Calculated properties

cubic NiO, start: r²SCAN by spin-polarised G0W0 from r²SCAN → energy separation from the CBM up to the lowest empty d state in one-shot GW on r2SCAN 0.24 eV
alpha-quartz-type FePO4, start: r²SCAN by spin-polarised G0W0 from r²SCAN → energy separation from the CBM up to the lowest empty d state in one-shot GW on r2SCAN 0.00 eV
spinel MnFe2O4 (Fd-3m, no. 227), start: r²SCAN by spin-polarised G0W0 from r²SCAN → energy separation from the CBM up to the lowest empty d state in one-shot GW on r2SCAN 0.00 eV
KMn4F12 (R-3), start: r²SCAN by spin-polarised G0W0 from r²SCAN → energy separation from the CBM up to the lowest empty d state in one-shot GW on r2SCAN 0.00 eV
Ni3MnO6 (R3), start: r²SCAN by spin-polarised G0W0 from r²SCAN → energy separation from the CBM up to the lowest empty d state in one-shot GW on r2SCAN 0.00 eV
rhombohedral NiPdO3 (R-3, no. 148), start: r²SCAN by spin-polarised G0W0 from r²SCAN → energy separation from the CBM up to the lowest empty d state in one-shot GW on r2SCAN 0.00 eV
CaV2TcO8 (C2/m), start: r²SCAN by spin-polarised G0W0 from r²SCAN → energy separation from the CBM up to the lowest empty d state in one-shot GW on r2SCAN 0.00 eV
rhombohedral LaCuO3 (R-3c, no. 167), start: r²SCAN by spin-polarised G0W0 from r²SCAN → energy separation from the CBM up to the lowest empty d state in one-shot GW on r2SCAN 0.00 eV
rhombohedral PdTiO3 (R-3, no. 148), start: r²SCAN by spin-polarised G0W0 from r²SCAN → energy separation from the CBM up to the lowest empty d state in one-shot GW on r2SCAN 0.00 eV